Computed values

wurtzite aluminium arsenide (P6<sub>3</sub>mc, no. 186) by r2SCAN shifted to the HSE06 gap -> zero-frequency electronic refractive index 2.85, high-frequency dielectric constant 8.10, n(589 nm) 3.10, static electronic birefringence 0.049, optical anisotropy Δn (589 nm) 0.069, direct absorption onset at α = 1 μm⁻¹ 2.98 eV [observed: AlAs (zincblende, F-43m): refractive index 3.178 (298 K, at band-gap photon energy), electronic permittivity 8.16]
cubic GaCuRhTa (F-43m, no. 216) by r2SCAN shifted to the HSE06 gap -> zero-frequency electronic refractive index 5.03, high-frequency dielectric constant 25.3, n(589 nm) 5.00, direct absorption onset at α = 1 μm⁻¹ 1.48 eV, computed absorption onset relative to the band gap 1.07 eV, direct absorption onset at α = 10 μm⁻¹ 1.51 eV
hexagonal NH<sub>6</sub>FeP<sub>2</sub>O<sub>6</sub> (P6<sub>3</sub>mc, no. 186) by r2SCAN+U+rVV10 shifted to the HSE06 gap -> zero-frequency electronic refractive index 1.68, high-frequency dielectric constant 2.83, n(589 nm) 1.71, static electronic birefringence 0.064, optical anisotropy Δn (589 nm) 0.074, Abbe no. 28
cubic PuCs<sub>2</sub>Br<sub>6</sub> (Fm-3m, no. 225) by r2SCAN+rVV10 shifted to the HSE06 gap -> zero-frequency electronic refractive index 1.86, high-frequency dielectric constant 3.45, n(589 nm) 1.93, direct absorption onset at α = 1 μm⁻¹ 2.68 eV, computed absorption onset relative to the band gap 0.33 eV, direct absorption onset at α = 10 μm⁻¹ 3.56 eV
SrI2-type calcium dichloride by r2SCAN shifted to the HSE06 gap -> zero-frequency electronic refractive index 1.72, high-frequency dielectric constant 2.97, n(589 nm) 1.75, static electronic birefringence 0.005, optical anisotropy Δn (589 nm) 0.005, Abbe no. 47 [observed: CaCl2 (Pnnm): refractive index 1.52 (at 589 nm, 298 K)]
monoclinic PuSc<sub>2</sub>Tl<sub>3</sub>Se<sub>6</sub> (C2/m, no. 12) by r2SCAN+rVV10 shifted to the HSE06 gap -> zero-frequency electronic refractive index 2.87, high-frequency dielectric constant 8.26, n(589 nm) 3.28, static electronic birefringence 0.056, optical anisotropy Δn (589 nm) 0.085, direct absorption onset at α = 1 μm⁻¹ 1.80 eV
rhombohedral NpMnZn<sub>2</sub>O<sub>6</sub> (R-3, no. 148) by r2SCAN+U shifted to the HSE06 gap -> zero-frequency electronic refractive index 2.55, high-frequency dielectric constant 6.48, n(589 nm) 3.08, static electronic birefringence 0.174, optical anisotropy Δn (589 nm) 0.843, direct absorption onset at α = 1 μm⁻¹ 1.79 eV
triclinic C<sub>7</sub>H<sub>5</sub>LaO<sub>7</sub>S (P-1, no. 2) by r2SCAN+rVV10 shifted to the HSE06 gap -> zero-frequency electronic refractive index 1.80, high-frequency dielectric constant 3.24, n(589 nm) 1.85, static electronic birefringence 0.324, optical anisotropy Δn (589 nm) 0.374, Abbe no. 23
WMoSeS3 (P3m1) by r2SCAN+rVV10 shifted to the HSE06 gap -> zero-frequency electronic refractive index 3.46, high-frequency dielectric constant 12.0, n(589 nm) 4.30, static electronic birefringence 0.759, optical anisotropy Δn (589 nm) 1.551, direct absorption onset at α = 1 μm⁻¹ 1.92 eV
monoclinic C<sub>14</sub>H<sub>12</sub>N<sub>2</sub>O<sub>3</sub> (Cc, no. 9) by r2SCAN+rVV10 shifted to the HSE06 gap -> zero-frequency electronic refractive index 2.00, high-frequency dielectric constant 4.01, n(589 nm) 2.28, static electronic birefringence 0.907, optical anisotropy Δn (589 nm) 1.411, direct absorption onset at α = 1 μm⁻¹ 2.69 eV
triclinic C<sub>18</sub>H<sub>18</sub>Cu<sub>3</sub>N<sub>18</sub>Na<sub>2</sub>O<sub>6</sub> (P-1, no. 2) by r2SCAN+rVV10 shifted to the HSE06 gap -> zero-frequency electronic refractive index 1.88, high-frequency dielectric constant 3.54, n(589 nm) 2.00, static electronic birefringence 0.525, optical anisotropy Δn (589 nm) 0.659, direct absorption onset at α = 1 μm⁻¹ 2.34 eV
monoclinic TiCdRbCl<sub>6</sub> (Cc, no. 9) by r2SCAN+U+rVV10 shifted to the HSE06 gap -> zero-frequency electronic refractive index 1.72, high-frequency dielectric constant 2.95, n(589 nm) 1.75, static electronic birefringence 0.027, optical anisotropy Δn (589 nm) 0.033, direct absorption onset at α = 1 μm⁻¹ 2.96 eV
ThI2Br2 (C2/m) by r2SCAN+rVV10 shifted to the HSE06 gap -> zero-frequency electronic refractive index 2.08, high-frequency dielectric constant 4.32, n(589 nm) 2.16, static electronic birefringence 0.151, optical anisotropy Δn (589 nm) 0.189, Abbe no. 17
Ag2Sc2PuS6 (C2/m) by r2SCAN shifted to the HSE06 gap -> zero-frequency electronic refractive index 2.70, high-frequency dielectric constant 7.28, n(589 nm) 3.07, static electronic birefringence 0.185, optical anisotropy Δn (589 nm) 0.309, direct absorption onset at α = 1 μm⁻¹ 1.69 eV
monoclinic AgYBaTe<sub>2</sub>Se (C2/m, no. 12) by r2SCAN+rVV10 shifted to the HSE06 gap -> zero-frequency electronic refractive index 2.73, high-frequency dielectric constant 7.43, n(589 nm) 3.09, static electronic birefringence 0.049, optical anisotropy Δn (589 nm) 0.123, direct absorption onset at α = 1 μm⁻¹ 2.13 eV
half-Heusler ScNiSb (F-43m) by r2SCAN shifted to the HSE06 gap -> zero-frequency electronic refractive index 3.97, high-frequency dielectric constant 15.8, n(589 nm) 4.78, direct absorption onset at α = 1 μm⁻¹ 1.55 eV, computed absorption onset relative to the band gap 1.16 eV, direct absorption onset at α = 10 μm⁻¹ 1.58 eV